Simulation summary

Compound; Symmetry; Case; Method; Result
monoclinic Pd2SiSb (001) surface; P21/m; slab: large; RPBE; "ΔE_H (RPBE) 0.44 eV; RPBE E_ad(CO) -0.29 eV; RPBE adsorption energy of H relative to that of CO 0.73 eV"
trigonal Ru3Pt (0001) surface; P-3m1; slab: large; RPBE; ΔE_H (RPBE) -0.06 eV
In2Zr6P3S6; C2/m; (001) surface; RPBE; ΔE_H (RPBE) 1.20 eV
LiNi2Sn2; P-3m1; -; RPBE; "ΔE_H (RPBE) -0.11 eV; RPBE E_ad(OH) -0.30 eV; RPBE adsorption energy of H relative to that of OH 0.19 eV"
tetragonal ordered Ru2ZnSn0.5Ge0.5 (112) surface; P4/mmm; -; RPBE; "ΔE_H (RPBE) -0.57 eV; RPBE E_ad(OH) 0.09 eV; RPBE adsorption energy of H relative to that of OH -0.66 eV"
tetragonal NbPt3 (112) surface; I4/mmm; -; RPBE; ΔE_H (RPBE) -0.23 eV
rhombohedral ScTiN2 (10-14) surface; R-3m; -; RPBE; ΔE_H (RPBE) 0.57 eV
orthorhombic RhPdAuIn2 (511) surface; Cmmm; -; RPBE; ΔE_H (RPBE) -0.17 eV